the Al3Y–amorphous HfO2 interface was studied in DFT (r2SCAN) (remark: a learned potential made the glass), where its work function of the parted electrode equals 3.20 eV and its unrelaxed work of separation equals 2.11 J/m².
Within r²SCAN+rVV10 with HSE06 band edges, Pd(100) (Fm-3m) deposited on Y3Al5O12(100) (Ia-3d) (remark: this method failed a lab check: a barrier's change between two metals on one substrate) is found to have an electron barrier of 2.96 eV and a hole barrier of 3.28 eV.
Cu(100) (Fm-3m) covered by LaS(100) (Fm-3m) was studied in r²SCAN+rVV10, where its work of separation equals 1.73 J/m², its shortest distance across equals 2.74 Å and its contact potential equals -2.59 eV.
InGaN2(100) (Pmc2_1) [wurtzite (11-20)] covered by NdCd(110) (Pm-3m) was studied in r²SCAN+rVV10, where its shortest distance across equals 2.21 Å and its interface dipole equals -0.763 eV.
CsPbF3(110) (Pm-3m) covered by Sb2Se3(100) (Pnma) was studied in r²SCAN+rVV10, where its work of separation equals 0.267 J/m², its shortest distance across equals 2.33 Å and its interface dipole equals 0.146 eV.
Within r²SCAN+rVV10, Fm-3m Al(110) on P-3m1 La2O3(01-11) (remark: this method failed a lab check: work of separation) is found to have a work of separation of 1.09 J/m².
SrZrO3(100) (Pm-3m) covered by BaTiO3(100) (Amm2) was studied in r²SCAN+rVV10, where its work of separation equals 3.11 J/m², its shortest distance across equals 1.89 Å and its interface dipole equals 1.94 eV.
RuAl(110) on ZrO2(210) (polar orthorhombic hafnia structure) was studied in r²SCAN+rVV10 with HSE06 band edges, where its electron barrier equals 2.06 eV.